{"compound": "tetragonal HfZrCN", "space_group": "P4/mmm, #123", "method": "SevenNet-0 (machine-learned potential)", "incompressibility [GPa]": 252}
{"compound": "FeCo2O4 spinel", "method": "GGA-PBE", "electronic density of states near the Fermi level (within about 0.4 eV) [states/eV per atom]": 0.491, "spin polarization near EF [%]": -82.45, "maximum atom-resolved spin moment [μ_B]": 3.193}
{"compound": "PbGeO3", "space_group": "C2/m", "system": "neutral Ne interstitial, 30-atom cell", "experimental value": "PbGeO3 (phase not stated): optical gap = 3.94 eV (powder, nanostructure, flower-like microstructures of nanorods 100-300 nm wide, optical absorption edge)", "method": "HSE", "calculated largest energy gap near the Fermi level [eV]": 2.259, "calculated gap between the highest occupied and lowest unoccupied levels [eV]": 2.259}
{"compound": "monoclinic ordered Sn0.5Ge1.5SiN4", "space_group": "Pm, #6", "system": "neutral Ge vacancy (site 1 of 3), 28-atom cell, from the pure elements", "method": "GGA-PBEsol", "remark": "doubtful: it includes the strain energy of another functional's geometry", "formation enthalpy [eV]": 8.62}
{"compound": "triclinic ordered Hf0.5Zr0.5VS4", "space_group": "P1, #1", "method": "MACE-MPA-0 (machine-learned potential)", "formation energy [eV/atom]": -0.99}
{"compound": "spinel Zr3N4", "method": "DFT-LDA", "remark": "doubtful: it includes the strain energy of another functional's geometry", "formation energy [eV/atom]": -1.86}
{"compound": "cubic AgCdSb", "space_group": "F-43m, #216", "system": "(110) face, 9.3 Å film", "method": "GGA-PBEsol", "mean distance to the closest neighbouring atom [Å]": 2.802, "film thickness (nucleus to nucleus) [Å]": 6.946, "minimum atomic pair distance r_min [Å]": 2.744}
{"compound": "Ir3In", "space_group": "Pm-3m", "system": "Zn substituting for In, 1 in 8", "method": "BLYP", "remark": "doubtful: it includes the strain energy of another functional's geometry", "ΔE_sub [eV]": -0.69}
{"compound": "monoclinic NbSnS2Se2", "space_group": "Cm, #8", "system": "sheet, 2 layers", "method": "DFT-LDA", "electronic density of states near the Fermi level (within about 0.2 eV) [states/eV per atom]": 0.429}
{"compound": "monoclinic BAl3P4", "space_group": "Cc, #9", "method": "GGA-PBEsol", "formation energy [eV/atom]": -0.39}
{"compound": "θ-Al2Cu", "space_group": "I4/mcm, #140", "system": "(101) face, 9.4 Å film", "method": "GGA-PBE", "remark": "doubtful: it includes the strain energy of another functional's geometry", "E_surf [J/m2]": 1.12}
{"compound": "rhombohedral In4Te3", "space_group": "R-3m, #166", "method": "r²SCAN", "remark": "doubtful", "electronic density of states near the Fermi level (within about 0.4 eV) [states/eV per atom]": 0.426}
{"compound": "WMoS2Se2", "space_group": "Cm", "method": "PBE+D3(BJ)", "hole effective mass mh* harmonically averaged over directions [m₀]": 0.764}
{"compound": "monoclinic In6Te2SeS3", "space_group": "Cm, #8", "method": "DFT-LDA", "remark": "doubtful: it includes the strain energy of another functional's geometry", "E_mix (ref. In2SeS and In2TeS, both R3m) [meV/atom]": -1.207}
{"compound": "InGaAsSb", "space_group": "R3m", "system": "(11-20) surface, 6.6 Å film", "method": "DFT-LDA", "calculated energy gap [eV]": 0.36}
{"compound": "chalcopyrite CuGaSe2", "space_group": "I-42d, #122", "system": "(110) face, 3.9 Å film", "method": "DFT-LDA", "E_surf [J/m2]": 0.47}
{"compound": "trigonal GaAl5N3As3", "space_group": "P3m1, #156", "method": "r2SCAN+rVV10", "electronic density of states near the Fermi level (within about 0.4 eV) [states/eV per atom]": 0.062}
{"compound": "tetragonal SbOBr", "space_group": "P4/nmm, #129", "method": "PBE+D3(BJ)", "unit-cell edge length a [Å]": 3.809, "c lattice constant [Å]": 8.198}
{"compound": "rhombohedral ordered Zr0.5Ti0.5N", "space_group": "R-3m, #166", "system": "vanadium at the Ti position, 25% V", "method": "r2SCAN+rVV10", "remark": "doubtful", "total spin magnetic moment of the cell [μ_B]": 1.462}
{"compound": "rhombohedral Au3Ag", "space_group": "R-3m, #166", "system": "neutral Ag vacancy, 32-atom cell, Au-rich", "method": "GGA-PBEsol", "formation enthalpy [eV]": 0.77}
{"compound": "hexagonal EuAgAs", "space_group": "P6_3/mmc, #194", "method": "GGA-PBEsol", "maximum atom-resolved spin moment [μ_B]": 6.998}
{"compound": "trigonal Ag3In", "space_group": "P-3m1, #164", "system": "(10-10) face, 5.2 Å film", "method": "r²SCAN", "remark": "doubtful", "electronic density of states near the Fermi level (within about 0.2 eV) [states/eV per atom]": 0.346}
{"compound": "rhombohedral PbB2GeO6", "space_group": "R-3, #148", "system": "In at the Pb position, 1 in 4", "method": "GGA-PBE", "unit-cell edge length a [Å]": 4.838, "c lattice constant [Å]": 16.69, "mean distance between the dopant and its 6 nearest neighbours [Å]": 2.526, "ΔV_atom/V_atom [%]": -1.359}
{"compound": "wurtzite HgSe", "space_group": "P63mc", "system": "(11-20) surface, 8.7 Å film", "experimental value": "HgSe (F-43m): ionisation energy = 5.8 eV (photoelectric threshold)", "method": "GGA-PBEsol", "ionization potential (IP) [eV]": 5.46}
{"compound": "InI", "system": "(001) film, about 12 Å thick, with Tl for the outermost In", "method": "RPBE+D3", "electron affinity χ [eV]": 3.10}
{"compound": "rhombohedral BiSbI6", "space_group": "R3, #146", "system": "sheet, 2 layers", "method": "PBE+D3(BJ)", "average electron effective mass [m₀]": 0.35}
{"compound": "trigonal In2GaAs3", "space_group": "P3m1, #156", "method": "GGA-PBEsol", "unit-cell edge length a [Å]": 4.204, "c lattice constant [Å]": 10.33, "volumetric mass density [g/cm^3]": 5.504, "mean distance to the closest neighbouring atom [Å]": 2.541, "minimum atomic pair distance r_min [Å]": 2.450}
{"compound": "zinc-blende ZnS", "experimental value": "band gap = 3.6 eV (sphalerite)", "method": "r2SCAN+rVV10", "calculated energy gap [eV]": 2.67}
{"compound": "trigonal AgInSn", "space_group": "P3m1, #156", "method": "r²SCAN", "electronic density of states near the Fermi level (within about 0.2 eV) [states/eV per atom]": 0.360, "average vF [10⁵ m/s]": 10.68}
{"compound": "ScAlO3", "space_group": "R32", "system": "Ga substituting for Al, 1 in 8", "method": "DFT-LDA", "calculated largest energy gap near the Fermi level [eV]": 4.104, "calculated gap between the highest occupied and lowest unoccupied levels [eV]": 4.104}
{"compound": "monoclinic ordered GaP0.2As0.8", "space_group": "Cm, #8", "system": "neutral Ga vacancy (site 2 of 5), 30-atom cell", "method": "GGA-PBEsol", "remark": "doubtful", "total spin magnetic moment of the cell [μ_B]": 0.394, "maximum atom-resolved spin moment [μ_B]": 0.074}
{"compound": "tetragonal ordered GaP0.4As0.4Sb0.2", "space_group": "I-4m2, #119", "method": "PET-OMat-S (machine-learned potential)", "formation energy [eV/atom]": -0.30}